First-principles data

Cu$_2$ZnIn$_2$S$_5$ (Cm) by HSE06+D3 -> computed band gap 1.32 eV
Al2BiSb (P-4m2), (211) surface by r2SCAN+rVV10 -> surface formation energy 0.76 J/m2
ZrVF$_6$ (Fm-3m), (1 0 0) surface plane by DFT (r2SCAN) -> E$_{vac}$ − E$_{VBM}$ 4.70 eV
Ti3O5 (C2/m) by DFT (r2SCAN) -> volumetric mass density 4.04 g/cc, energy above the lowest-energy combination of other phases 11 meV per atom, E$_{coh}$ 6.75 eV/atom, density of states at the Fermi level 0.30 per eV per atom [experiment: density 4.24 g/cm³ (298 K), cohesive energy 6.5978 eV per atom (monoclinic, 0 K)]
PdAg (Pm-3m), (2 2 1) surface plane by DFT (r2SCAN) -> vacuum work function 4.72 eV
TbHI$_2$ (R3m) by PBEsol, with the gap widened to HSE06's (remark: 4f levels left out) -> electronic part of the relative permittivity after widening the bandgap to that of HSE06 4.7, static relative permittivity ε$_r$ with the bandgap opened to match HSE06 7.1
LaCu$_4$GeP$_2$ (P4/nmm) by r2SCAN, for the best-conducting or the mean polarisation (remark: above a zero of ε1 at 1.47 eV that is too damped to count) -> energy of the lowest-lying plasmon mode for the most conducting or the mean polarization 15.64 eV
La$_3$GaSe$_6$ (Cmc2$_1$) by r2SCAN with independent particles and HSE06's gap, at long wavelengths -> zero-frequency birefringence at the independent-particle level 0.061, independent-particle refractive index in the long-wavelength limit 2.56
Ba2Mn2O5 (Ama2) by r2SCAN+U -> mean atomic volume 14.7 A^3/atom
AgCuAl$_2$S$_4$ (I-4) by r2SCAN+rVV10 -> formation energy per atom -0.92 eV/atom
PtIn$_6$Ga$_2$O$_8$ (Fm-3m), (3 3 1) surface plane by DFT (r2SCAN) -> surface formation energy 0.84 J/m2
HfTi$_2$N$_4$ (Cmcm), gap: HSE06 by r2SCAN, with independent particles -> layer thickness d (OD = 3, λ = 193 nm) 56 nm, n (film, λ = 193 nm) 2.49, film extinction coefficient at 193 nm 1.85
Li2SrSiO4 (P3121), temperature: 900, bands: hse06, doping: 19 by Boltzmann transport at a constant relaxation time (r2SCAN's bands fitted to HSE06's, with spin-orbit coupling) -> Seebeck coefficient at 900 K and a hole concentration of 10¹⁹ cm⁻³ in the constant relaxation time approximation 678 μV K⁻¹, m*$_{cond}$ (10¹⁹ holes/cm³, 900 K) 18.72 m_0, p-type complexity factor N$_v$*K* at 900 K and p = 10¹⁹ cm⁻³ 0.2, p-type power factor maximised over carrier concentration at 900 K for a 10 fs scattering time 11.5 μW/(cm K²), (S²σ)_max for hole doping along the highest-PF axis (CRTA, τ = 10 fs, T = 900 K) 11.7 μW/(cm K²), ratio of the maximum p-type power factor along the best axis to the worst-axis power factor at the same carrier concentration and 900 K 1.0
ScRuP (Pnma) by DFT (r2SCAN) -> net magnetization 0.00 μB/atom
CsTe$_2$O$_6$ (R-3m) by DFT (r2SCAN) -> net magnetization 0.00 μB/atom
Na$_3$LiTeO$_5$ (P-1) by G0W0@r2SCAN (with r2SCAN's spin-orbit coupling added) -> computed lowest direct G₀W₀ quasiparticle gap including SOC 5.69 eV, computed energy of the minimum direct gap above E$_g$ in G₀W₀ with SO coupling 0.11 eV